Calculated properties

- calcium gold silicide (Ca$_{2}$Au$_{3}$Si) (#166): GGA-PBEsol (remark: without LO-TO splitting) highest Γ-point phonon frequency 247 cm^-1
- Ca2Pd2Li (Immm): MACE-MPA-0 (machine-learned potential) (remark: without LO-TO splitting) highest Γ-point phonon frequency 368 cm^-1